[DD-PBE0 on HSE06 geometries] wurtzite aluminum nitride [P63mc, hexagonal], Y-for-Al substitution complexed with a B-for-Al substitution (Y_{Al}–B_{Al}), charge -1, spin 1/2, about Cs symmetry, nucleus: Al with 4 N at 1.88 to 1.92 Å and 1 B at 2.39 Å, 2.39 Å from the atom with the most spin, mean of 2 alike (remark: the sign means little, as η is near 1): ²⁷Al C_Q = 1.94 MHz
[DD-PBE0 on HSE06 geometries] α-aluminium oxide [R-3c, rhombohedral], Pb-for-Al substitution (Pb_{Al}), charge 0, spin 1/2, about C3 symmetry, nucleus: Al with 6 O at 1.81 to 1.99 Å, 3.17 Å from the atom with the most spin, mean of 3 alike: ²⁷Al C_Q = -4.21 MHz, spin-up minus spin-down electron count in the atom's Voronoi cell = -0.001 electrons